hexagonal La2O3 in P-3m1, Ge on La's site next to interstitial O, charge 0, spin 1/2, about C1 symmetry, nucleus: La with 8 O at 2.39 to 2.82 Å, 2.82 Å from the atom with the most spin, mean of 2 alike by DD-PBE0 on HSE06 geometries (remark: this charge is never the stable one; the isotropic part lacks core polarization) → isotropic hyperfine constant a_iso of ¹³⁹La -18.5 MHz, ¹³⁹La dipolar hyperfine term A_dip (A∥ = A_iso + 2A_dip) -1.44 MHz